DFT results

| Compound | Symmetry | Case | Theory | Remark | Result |
|---|---|---|---|---|---|
| GaS monolayer, free-standing, with one top-side S point vacancy and one Pt atom | - | - | HSE06+rVV10 on r2SCAN+rVV10 geometries | the same calculation in r2SCAN+rVV10 missed its lab check | binding energy at the most stable site, relative to the free atom (positive = bound) 7.21 eV; energy of the most strongly bound site measured from the adatom state on the pristine sheet -3.85 eV |
| AlN (wurtzite), Sc content 8.33% of cation sites | - | (0001) film, εxx = εyy = +1%, single SQS cell (Al44Sc4N48), lowest unconstrained switching pathway found, 48 f.u. switched | HSE06 on r2SCAN+rVV10 geometries | - | calculated bandgap energy (at the transition state) 4.81 eV |
| Ce-substituted Pca2₁ ZrO2, 6.25% of cation sites | - | (111) layer under equibiaxial strain of +3%, one Zr30Ce2O64 special quasi-random cell, domain-wall-free switching through Pbcm with oxygen displaced across the cation layers | LDA | not checked against measurements | polarisation switching barrier 161.3 meV per formula unit; energy of the switched state referenced to the as-built state, dopants staying on the same sites -9.4 meV per formula unit; Ps along c (ΔP/2) 76.1 μC cm⁻² |
| gas-phase ion-pair formation e⁻ + CH3CHFCH3 → iPr⁺ + F⁻ + e⁻ | - | parent molecule: 2-fluoropropane | ωB97M-V//ωB97X-D3(BJ) | not checked against measurements | 0 K thermochemical threshold energy 8.82 eV |
| aqueous [Mn(NH2OH)(OH)(H2O)4]⁺ | - | octahedral, sextet, ligand bound by 1 amine N, protonated at O on N; ligand, in any protonation state: hydroxylamine | ωB97M-V/SMD//B3LYP-D4 with no outer waters | - | Wiberg bond order between manganese and the ligand's amine nitrogen 0.17; Wiberg bond order of the Mn–hydroxide bond 0.27; min. Mn–O(aqua) Wiberg bond order (WBO) 0.13; highest Wiberg bond index (WBI) between Mn and a coordinated water molecule 0.14 |
| amorphous SiO2 with an areal OH density of 4.1 groups/nm² | - | reaction O-SiH3* + H2O → O-SiH2(OH)* + H2 (co-reactant's ligand exchange; following O-H* + SiH3(NiPr2) → O-SiH3* + HNiPr2; the grafted Si is bonded to one O of the surface), periodic surface cell, 1.45 nm² | transition-state theory on rev-vdW-DF2//r2SCAN+rVV10 | r2SCAN+rVV10 missed its lab check on barriers; one patch of a glass that a learned potential made | log₁₀ of the first-order rate constant for reaction from the adsorbed state, in s⁻¹, at 300 °C 0.9; log₁₀ of the first-order rate constant for reaction from the adsorbed state, in s⁻¹, at 400 °C 2.2 |
| aqueous conversion of [Co(SO4)2(H2O)4]²⁻ (octahedral, quartet, ligand bound by 2 sulfuryl O) to [Co(SO4)2(H2O)3]²⁻ (octahedral, quartet, ligand bound by 3 sulfuryl O) | - | balanced by liquid water; ligand, in any protonation state: sulfate | PBE0-D3(BJ)/SMD//B3LYP-D4 with no outer waters | not checked against measurements | standard-state Gibbs free energy change (25 °C) 4.0 kJ/mol |
| an isolated pair of neutral N and Ca atoms | - | lowest electronic state found, relative to the separate atoms | scalar-relativistic Hartree-Fock | not checked against measurements; the basis may hold a barely bound electron too tightly | interaction energy at a separation of 0.5 Å 388.0 eV |
| cyclo[C(CC)CCHCCHCH]* + O* → cyclo[C(CC)CCCCHCH]* + OH* on Ru(10-11) | - | - | optB88-vdW//rev-vdW-DF2 | the same calculation in rev-vdW-DF2 missed its lab check | transition-state energy relative to the separately adsorbed reactants 1.64 eV |
| amorphous oxide with a metal composition of In:Ga:Zn = 4:2:3 | - | Ga atom (bonded to 5 O; 2.77 Å from the defect) at interstitial H (charge +1; as a hydroxyl; nearest metals Zn at 2.5 Å, Zn at 2.5 Å, In at 2.5 Å, Ga at 2.8 Å and Ga at 2.8 Å) | LAK on r2SCAN geometries | such values missed their lab check; a learned potential made the glass | C_Q (e²qQ/h) of ⁷¹Ga -13.9 MHz |
| cluster of 5 Cu atoms on the 2×1-reconstructed Ge(100) surface with one H adsorbed on each dimer atom | - | lowest-lying isomer found, unreacted with the support | r2SCAN+rVV10 | this method missed its lab check; rests on an intact structure that is metastable against reacting with the surface | per-atom energy with the bulk metal as zero 1.36 eV; energy released per atom on forming the adsorbed cluster from free gas-phase atoms (positive if exothermic) 2.77 eV; energy to split into supported clusters of 3 and 2 atoms 1.33 eV |
| fragmentation of adsorbed SiH3SiHSiH3 into SiH3SiH and SiH3 adspecies on Si-terminated NiSi2(111) | - | - | harmonic transition-state theory on rev-vdW-DF2 | this method missed its lab check on barriers | log10 kf(200 °C) in s⁻¹ 6.7; log10 kf(300 °C) in s⁻¹ 7.6; log10 kf(400 °C) in s⁻¹ 8.2; log10 of the site-normalized backward rate constant in s⁻¹ at unit coverages, 300 °C 5.1 |
| the aqueous cleavage of the Si-Si bond of SiH(OH)2-SiH3 (a cluster model of silicon) by HF2⁻ | - | 3 further explicit waters, etchant at 1 mol/L, associative path | DLPNO-CCSD(T)/CBS//B3LYP-D4 plus ωB97M-V/SMD solvation | this method missed its lab check; the change with temperature is unreliable | log10 of the pseudo-first-order Eyring rate constant per bond in s⁻¹ at 80 °C and 1 mol/L etchant 2.8 |
| CuBe | Pm-3m | antiphase boundary on (112), with a shift of 1/2[11-1] | r²SCAN | this method missed its lab check | fault energy per unit area 339 mJ/m² |
| gaseous SbH2Ph | - | name: dihydrido(phenyl)antimony | ωB97M-V//ωB97X-D3(BJ) | not checked against measurements | vertical ionization energy 9.10 eV; first adiabatic ionization energy 8.35 eV |
| bare Si(100) in the p(2×2) buckled-dimer reconstruction | - | Cl atom (bonded to Hf; one of 2 alike) of intact adsorbed HfCl4, 0.85 nm⁻² coverage | r2SCAN on r2SCAN+rVV10 geometries | at best metastable, as a reacted form is lower; less sure, as electrons probably drifted into a level that the hole pulls down | Bader charge on core-ionised Cl, counting the hole's positive charge 0.08 e; gain in QTAIM electron population of the adsorbate due to the core hole (exaggerates the charge transfer) 0.38 |